DFT results

Calculations on a neutral Ga vacancy in calcite-type GaBO3 in R-3c (40-atom cell, from the pure elements) with DFT-LDA (remark: doubtful: it includes the strain energy of another functional's geometry) yield a formation enthalpy of 10.6 eV.
With SevenNet-0 (machine-learned potential), we obtain for ordered Sn0.5Ge0.5AlO3 in R3, No. 146 a volume per atom of 10 Å^3/atom.
With BLYP, we obtain for TaTiO4 in Cmmm, No. 65 a net spin moment of 0.1 μB per atom.
Calculations on TlAlSSe(11-20) in R3m, No. 160 (3.7 Å film) with GGA-PBEsol yield a surface energy σ of 0.2 J/m².
Calculations on antifluorite Be2B(111) (15.8 Å film) with RPBE yield a WF of 4.1 eV.
With r²SCAN, we obtain for the (110) surface of Cs2YAgF6 in Fm-3m (13.3 Å film) a surface energy σ of 0.3 J/m².
With GGA-PBE, we obtain for a neutral N interstitial in D022 VAl3 in I4/mmm (36-atom cell) a DOS within ~0.4 eV of E_F of 0.355 states/eV per atom.
With r²SCAN, we obtain for Rh2Sn(010) in Pnma, No. 62 (8.4 Å film) a WF of 4.6 eV.
With HSE06@PBE, we obtain for sulfur-site selenium (SeS) in KPt2S3 in R-3m, No. 166 (1 in 12) a calculated largest E_g near the Fermi energy of 2.030 eV and a calculated gap between the highest occupied and lowest unoccupied levels of 2.030 eV.
Calculations on a neutral Rh vacancy in Al2Rh in P4/mmm (24-atom cell, Al-rich) with r²SCAN yield a formation enthalpy of 0.8 eV.
With PET-OMat-S (machine-learned potential), we obtain for ordered Sn0.2Si0.3Ge0.5 in Cm, No. 8 a bulk elastic modulus of 58 GPa.
With WC, we obtain for P substituting for Si in TaSiC2 in R3m (1 in 7) a DOS within ~0.4 eV of E_F of 0.377 states/eV per atom.